First-principles data

| crystal | symmetry | functional | remark | E_form [eV atom⁻¹] | observed |
|---|---|---|---|---|---|
| trigonal TiBaAs2O8 | No. 164 | MS0 | doubtful: it includes the strain energy of another functional's geometry | -2.24 | - |
| orthorhombic MnTa3 | No. 65 | PET-OMat-S (machine-learned potential) | - | 0.00 | - |
| ZrPd2Ga | Fm-3m | DFT-LDA | - | -0.77 | - |
| tetragonal Y2Sr3O6 | No. 139 | SevenNet-0 (machine-learned potential) | - | -2.99 | - |
| tetragonal PdIrTi4 | No. 123 | PET-OMat-S (machine-learned potential) | - | -0.58 | - |
| orthorhombic MoW4Ta | No. 35 | vdW-DF2 | - | -0.04 | - |
| tetragonal WCaS4 | No. 88 | r2SCAN meta-GGA | - | -1.09 | - |
| trigonal SnLuSbO6 | No. 149 | SevenNet-0 (machine-learned potential) | - | -2.19 | - |
| trigonal Ge6S5Se | No. 164 | HSE06 hybrid DFT | - | -0.13 | - |
| tetragonal PtSrTe | No. 109 | WC | - | -1.06 | - |
| H2GaBr5 | P1 | optB88-vdW | - | -0.74 | - |
| hexagonal SnV4O2Se | No. 187 | DFT (PBEsol) | - | -0.95 | - |
| MgGa2SeSTe2 | P1 | DFT (PBEsol) | - | -0.62 | - |
| rhombohedral BiYb2Te | No. 166 | DFT (PBEsol) | doubtful | -1.13 | - |
| cubic Nb3Ti | No. 225 | HSE06 hybrid DFT | doubtful: it includes the strain energy of another functional's geometry | 0.08 | - |
| cubic ZnRuPtZr | No. 216 | RPA@r²SCAN | - | -0.68 | - |
| monoclinic Nb2InLuO8 | No. 8 | SCAN+rVV10 | doubtful: it includes the strain energy of another functional's geometry | -2.98 | - |
| HgBe7S5Se3 | P3m1 | r²SCAN+SOC | - | -0.94 | - |
| tetragonal Li5PO | No. 123 | MACE-MPA-0 (machine-learned potential) | - | -1.05 | - |
| orthorhombic AgLi2Cl3 | No. 71 | BEEF-vdW | - | -1.43 | - |
| orthorhombic BiSbTe3 | No. 31 | r²SCAN+D3(BJ) | - | -0.15 | - |
| rhombohedral AuBa2O2F | No. 166 | DFT (PBEsol) | - | -2.34 | - |
| SrO2 | P42/mnm | MACE-MPA-0 (machine-learned potential) | - | -2.01 | SrO2 (I4/mmm): formation enthalpy = -633.4 kJ/mol (298 K) |
| BaIn2 | Fd-3m | MS-PBEl | - | -0.51 | - |